Formula, Functional, Remark, Result
hexagonal Si₃N₄ (0001)/tetragonal WSi₂ (110), r2SCAN+rVV10, this method missed its lab check, static permittivity of the film's bulk crystal along the normal 7.77; electronic permittivity of the film's bulk crystal along the normal 4.09
AuSn–AlN (000-1) interface, r2SCAN with HSE06 band edges, this method failed its lab check, electron barrier 3.21 eV; hole barrier 2.40 eV
cubic PtSn₂ (111)/cubic HfO₂ (111), r2SCAN+rVV10, -, shortest distance across 2.18 Å; interface dipole 0.20 eV
crystalline Ta₃Ru deposited on a-Al₂O₃, r2SCAN with HSE06 band edges, a learned potential made the glass; doubtful, hole barrier 4.401 eV